Computed values

## tetragonal KAg2PSe4 [I-42m], (100) face, 3.4 Å thick film
r²SCAN+rVV10 results
surface energy: 0.29 J m-2

## hexagonal UOs2 [P6_3/mmc], (10-10) face, 4.7 Å thick film
BEEF-vdW results
remark: doubtful: it includes the strain energy of another functional's geometry
surface energy: 2.51 J m-2